| crystal | symmetry | case | method | remark | result | experiment |
|---|---|---|---|---|---|---|
| Fe8O9 | P-1 | - | PBEsol+U, on the structure from r²SCAN+U, of the electrons alone, at long wavelengths | - | refractive index anisotropy (Δn) 0.129; refractive index (RI) 2.577 | - |
| GeAsSe | Pnna | - | r²SCAN+rVV10 | - | shear modulus G 17 GPa; E 43 GPa | - |
| GaSe2 | P-1 | - | r²SCAN+D4 | - | static relative permittivity 9.6 | - |
| GaEr2Se | Cmcm | - | r²SCAN+rVV10 | 4f moments left out | magnetic moment per atom 0.00 μB per atom | - |
| smithite AgAsS2 | - | (101) surface plane | r2SCAN meta-GGA | - | surface energy 0.19 J m⁻² | - |
| CdCu2GeSe3S | Cm | - | Boltzmann equation in r²SCAN | - | off-diagonal fraction κ_OD/κ_L at 300 K (BTE, r2SCAN) 2.61 %; r2SCAN anisotropy ratio (max/min) of the lattice thermal conductivity κ_L at 300 K 1.23; r2SCAN phonon thermal conductivity κ_ph in the direction of poorest heat conduction at 300 K 3.60 W/mK; r2SCAN average phonon linewidth-to-frequency ratio at 300 K 3.6 %; r2SCAN BTE lattice thermal conductivity at 300 K, averaged over x, y and z 3.98 W/mK | - |
| Ga6TiLi | P4/mmm | (001) surface plane | r2SCAN meta-GGA | - | surface energy 0.54 J m⁻² | - |
| Mg3Ca4H14 | P-62m | - | r2SCAN meta-GGA | - | calculated E_g (direct) 3.80 eV | - |
| In7Y | Fm-3m | - | r2SCAN meta-GGA | - | relative spread of the superconducting gap over the Fermi surface (r2SCAN, with any SOC correction) 23 %; r2SCAN London penetration depth λ_L in the clean limit, including any SOC correction 42 nm; ξ_clean (r²SCAN, incl. spin-orbit coupling correction, if any) 218 nm; λ_ep⟨(ħω)²⟩ 64.7 meV²; logarithmic average phonon frequency ω_log in r2SCAN, including any spin-orbit correction 6.3 meV | - |
| Ca3Al2Si3O12 | Ia-3d | - | HSE06 hybrid DFT | - | calculated E_g (direct) 7.06 eV; mass density 3.60 g/cm³; energy above the lowest-energy combination of other phases -7 meV atom⁻¹ | density 3.5 g/cm³ (grossularite, specific gravity) |
| Zn6K2O7 | P4_2/mnm | - | r2SCAN meta-GGA | - | ΔH_f -1.60 eV atom⁻¹ | - |
| SnCa6O8 | Fm-3m | - | PBEsol, with the gap widened to HSE06's | - | electronic dielectric constant with a scissor shift to the HSE06 band gap 3.2; static dielectric constant with the band gap corrected to the HSE06 value 12.6 | - |
| Cu5Ni2La5 | C2/m | (20-1) surface plane, NM calculation | r2SCAN meta-GGA | - | WF 2.84 eV | - |
| Pb6Te5 | C2/m | (10-1) surface plane | r²SCAN+rVV10 | - | VBM depth below vacuum 4.06 eV | - |
| Sc2TeS2 | Immm | - | r2SCAN meta-GGA | - | shear modulus G 33 GPa; E 83 GPa | - |
| Ag5YBa2Se6 | C2/m | - | HSE06 hybrid DFT | - | calculated band-gap energy 1.96 eV | - |
| mullite-type Al4Bi2O9 | - | (001) surface plane | r²SCAN+rVV10 | - | surface energy 1.10 J m⁻² | - |
| Cd4ZnTe5 | I-4 | temperature: 300 | HSE06 hybrid DFT | - | largest principal value of the lattice thermal conductivity tensor at 300 K (HSE06, phonon BTE) 5.22 W/mK; κ_L,avg (300 K, isotopically pure, BTE, HSE06) 5.15 W/mK; four-phonon scattering fraction for heat-carrying phonons at 300 K (BTE, HSE06) 18.3 %; phonon mean free path at 50% cumulative lattice thermal conductivity at 300 K (BTE, HSE06) 206.7 nm; lattice thermal conductivity along the a axis at 300 K from the Boltzmann transport equation with HSE06 5.22 W/mK; phononic thermal conductivity κ_ph parallel to the crystallographic b axis at 300 K from the BTE at the HSE06 level 5.22 W/mK | - |
| delafossite cuprous ferrite | - | - | r²SCAN+U | - | min ω_opt(Γ) 123 cm^-1 | - |
| BaGeTeO6 | P-6c2 | - | a photodiode's simulation (drift-diffusion, with HSE06's gap and AMSET on r²SCAN's bands) | - | bandwidth-efficiency product (BEP) 0.00 GHz; quantum efficiency under 355 nm illumination 0.00 % | - |
| AlPtAc | Pnma | - | r2SCAN meta-GGA | - | shear modulus G 19 GPa; E 53 GPa | - |
| Cu9Mg2Sr | P6_3/mmc | - | r2SCAN meta-GGA | - | shear modulus G 42 GPa; E 111 GPa | - |
| Hg(OH)F | P212121 | - | HSE06 hybrid DFT | - | calculated band-gap energy 2.74 eV | - |
| potassium lanthanum sulfide (KLaS2) | R-3m | - | r²SCAN+rVV10 | - | ΔH_f -2.21 eV atom⁻¹ | - |